DFT results

formula; symmetry; case; method; remark; principal ²⁷Al hyperfine coupling of smallest magnitude [MHz]; intermediate-magnitude principal value of the ²⁷Al hyperfine tensor [MHz]; largest-magnitude principal component of A(²⁷Al) [MHz]
wurtzite aluminium nitride; P63mc, no. 186; Y–Ga complex (Y_{Al}–Ga_{Al}), charge +1, spin 1/2, about C1 symmetry, nucleus: Al with 4 N at 1.85 to 1.91 Å, 1.91 Å from the atom with the most spin; hybrid DFT (HSE06); the isotropic part lacks core polarization; -24.8; -26.7; -27.3
alpha-Al2O3; R-3c; Zn on Al's site next to a vacancy of Al, charge -1, spin 3/2, about C1 symmetry, nucleus: Al with 6 O at 1.82 to 2.00 Å, 3.71 Å from the atom with the most spin, mean of 2 alike; hybrid DFT (HSE06); "the ground state is unsure; the isotropic part lacks core polarization"; -7.21; -8.56; -8.73